Crystal; Symmetry; System; Theory; Remark; Result
RuTi3 (010); #71; 13.3 Å film; GGA-PBEsol; -; electronic density of states near the Fermi level (within about 0.2 eV) 1.277 states/eV per atom
La3Bi2Te; Immm; (010) surface, 9.8 Å film; r²SCAN; doubtful; electronic density of states near the Fermi level (within about 0.2 eV) 0.353 states/eV per atom
TiAgAl2; I-4m2; (100) surface, 5.8 Å film; WC; -; electronic density of states near the Fermi level (within about 0.2 eV) 0.978 states/eV per atom
Zn2PtCo; #225; -; r²SCAN; -; "electronic density of states near the Fermi level (within about 0.2 eV) 0.435 states/eV per atom; average vF 4.994 10⁵ m/s"
Mo4VSi3; -; slab cut parallel to the (101) plane, about 11 Å thick (on the ordered crystal's own axes), with Nb for the outermost Mo; GGA-PBEsol; -; electronic density of states near the Fermi level (within about 0.2 eV) 0.821 states/eV per atom
Cu4Ag5 (010); #42; 5.9 Å film; SCAN+rVV10; -; electronic density of states near the Fermi level (within about 0.2 eV) 0.341 states/eV per atom
SnRh5; #12; -; MVS; -; electronic density of states near the Fermi level (within about 0.2 eV) 1.378 states/eV per atom
2H-gold (11-20); -; 4.3 Å film; r²SCAN; doubtful; electronic density of states near the Fermi level (within about 0.2 eV) 0.357 states/eV per atom
Ti5C4O; Immm; -; HSE; -; electronic density of states near the Fermi level (within about 0.2 eV) 0.195 states/eV per atom
Cu3Pt (100); #139; 5.6 Å film; GAM; -; electronic density of states near the Fermi level (within about 0.2 eV) 0.306 states/eV per atom
Pd3Co3Fe (100); #44; 5.3 Å film; DFT-LDA; -; "electronic density of states near the Fermi level (within about 0.2 eV) 1.178 states/eV per atom; spin polarisation in the vicinity of the Fermi level -77.78 %; largest local spin magnetic moment μ_spin 3.110 μB"
BaVNiP2; I-4m2; -; r²SCAN; -; "electronic density of states near the Fermi level (within about 0.2 eV) 0.339 states/eV per atom; spin polarisation in the vicinity of the Fermi level 54.11 %; Voigt–Reuss–Hill shear modulus 44.74 GPa; aggregate Young's modulus Y (VRH) 112.7 GPa; elastic stiffness constant C11 155.3 GPa; elastic stiffness constant C12 42.01 GPa"
Au2CuIn; I4/mmm; (100) surface, 6.3 Å film; GGA-PBEsol; -; electronic density of states near the Fermi level (within about 0.2 eV) 0.331 states/eV per atom
CuPt3Mn (001); #63; 7.7 Å film; r2SCAN+rVV10; not the ground state; "electronic density of states near the Fermi level (within about 0.2 eV) 0.635 states/eV per atom; spin polarisation in the vicinity of the Fermi level 13.59 %; largest local spin magnetic moment μ_spin 4.354 μB"
MoTaN (11-20); #160; 5.9 Å film; r2SCAN+SOC; -; electronic density of states near the Fermi level (within about 0.2 eV) 0.575 states/eV per atom
Ca6NiSb2; P-62m; (10-10) surface, 14.2 Å film; HSE; -; electronic density of states near the Fermi level (within about 0.2 eV) 0.391 states/eV per atom
ordered ScSe0.5S0.5 (11-20); #160; 7.3 Å film; mTASK; -; electronic density of states near the Fermi level (within about 0.2 eV) 0.477 states/eV per atom
CuAgScY; -; slab cut parallel to the (110) plane, about 10 Å thick; MGGAC; -; electronic density of states near the Fermi level (within about 0.2 eV) 0.887 states/eV per atom
Cu2NiSi (100); #119; 9.0 Å film; DFT-LDA; -; electronic density of states near the Fermi level (within about 0.2 eV) 0.400 states/eV per atom
Sr3InAlSi2; Imm2; (100) surface, 8.5 Å film; DFT-LDA; -; electronic density of states near the Fermi level (within about 0.2 eV) 0.507 states/eV per atom
Al2Ga2Mg; #139; -; HSE; -; electronic density of states near the Fermi level (within about 0.2 eV) 0.251 states/eV per atom
MnMgGe (100); #129; 5.7 Å film; DFT-LDA; -; "electronic density of states near the Fermi level (within about 0.2 eV) 0.686 states/eV per atom; spin polarisation in the vicinity of the Fermi level -4.70 %; largest local spin magnetic moment μ_spin 3.280 μB"
HfSc5N4; -; slab cut parallel to the (100) plane, about 13 Å thick (on the ordered crystal's own axes); GGA-PBEsol; -; electronic density of states near the Fermi level (within about 0.2 eV) 0.472 states/eV per atom
Ru2Sc3Mg; #123; -; HSE; doubtful; electronic density of states near the Fermi level (within about 0.2 eV) 0.507 states/eV per atom
Ti4Co3; P63/m; (0001) surface, 8.4 Å film; GGA-PBEsol; -; electronic density of states near the Fermi level (within about 0.2 eV) 1.091 states/eV per atom
MnFe3PtPd; Pmm2; (110) surface, 6.4 Å film; GGA-PBEsol; -; "electronic density of states near the Fermi level (within about 0.2 eV) 1.098 states/eV per atom; spin polarisation in the vicinity of the Fermi level -41.72 %; largest local spin magnetic moment μ_spin 3.654 μB"
Al5Rh4Ir (110); #123; 8.4 Å film; r²SCAN; -; electronic density of states near the Fermi level (within about 0.2 eV) 0.385 states/eV per atom
Au4VHf (110); #123; 9.8 Å film; r²SCAN; -; "electronic density of states near the Fermi level (within about 0.2 eV) 0.535 states/eV per atom; spin polarisation in the vicinity of the Fermi level -1.64 %; largest local spin magnetic moment μ_spin 2.333 μB"
Cu3Ge; Pm-3m; (111) surface, 14.8 Å film; HISS; -; electronic density of states near the Fermi level (within about 0.2 eV) 0.233 states/eV per atom
Sc5BiSe4; Immm; (100) surface, 7.8 Å film; HSEsol; -; electronic density of states near the Fermi level (within about 0.2 eV) 0.368 states/eV per atom
Zr4NiBi2; I4/mcm; (101) surface, 6.9 Å film; HSE; -; electronic density of states near the Fermi level (within about 0.2 eV) 0.622 states/eV per atom
Hg2La (11-20); #191; 7.5 Å film; r²SCAN; -; electronic density of states near the Fermi level (within about 0.2 eV) 1.056 states/eV per atom